Computed values

H-terminated Si(001)-(2×1) with one subsurface P atom directly below the reaction site, reaction H* + H* → H2(g) (recombinative desorption) at the two atoms of one dimer (Si-H and Si-H), surface supercell of 2.36 nm² / HSE06-D3(BJ)//r²SCAN+rVV10 (remark: not checked against measurements; its electronic state is in doubt) / reaction energy to the separated products 1.26 eV / reaction energy to the adsorbed products, before desorption 1.19 eV
the reaction Hf(NH)Br2* → HfBr2* + NH* on Hf/N-terminated HfN(100) / rev-vdW-DF2 (remark: this method puts whole depositions too far uphill; the program warned about an electronic state) / energy of reaction with all species adsorbed separately 1.54 eV